First-principles data

m-HfO2(001) (bare, reconstructed), recoil ejection of O from the surface, outward normal impulse on the oxygen atom, bound to the surface via 4 hafnium neighbors and recessed 2.13 Å from the highest atom, 1.06 nm² simulation cell at 0 K by r2SCAN+rVV10 on r2SCAN geometries (remark: not checked against measurements) => energy cost of removing a neutral oxygen atom with all atomic positions fixed 9.82 eV
F/Si(110) at a coverage of one F on every top-layer Si atom, etch step (*Si)(*SiF)2SiF + F2(g) → (*Si)(*SiF)SiF2 + *SiF2 (F2 breaking the Si-Si chain bond), simulation cell of 1.25 nm² by HSE06-D3(BJ)//r2SCAN+rVV10 with a ωB97M-V cluster correction (remark: r2SCAN+rVV10 missed its lab check on barriers; a lower path may exist; for an etchant aimed at that atom, though a free one may go elsewhere) => reaction barrier measured from the adsorbed initial state 0.42 eV, transition-state energy relative to the separated reactants 0.33 eV, overall forward barrier (maximum energy rise between any two states in reaction order) 0.42 eV
interstitial H in amorphous In-Ga-Zn oxide (In:Ga:Zn = 4:1:1), mean over sites by HISS + transition-state theory with r2SCAN prefactors (remark: a learned potential made the glass; not checked against measurements) => log10 k_hop(100 °C) in s⁻¹, minimum-Ea H⁺ transfer to a neighbouring O, defect charge +1 4.9, log10 k_hop(250 °C) in s⁻¹, minimum-Ea H⁺ transfer to a neighbouring O, defect charge +1 7.2, log10 k_hop(400 °C) in s⁻¹, minimum-Ea H⁺ transfer to a neighbouring O, defect charge +1 8.5
amorphous SiO2 surface with F at an areal density of 4.1 atoms/nm², C atom (bonded to 2 H, N and C) of intact adsorbed BuNH2, adsorbate coverage of 0.69 per nm² by HSE06 ΔSCF on r2SCAN+rVV10 geometries (remark: not checked against measurements; one small patch, and a learned potential made the glass; the surface is metastable, as it has a lower form) => core-level C 1s binding-energy shift (relative to C bonded to 2 H, N and C in gaseous BuNH2) 1.36 eV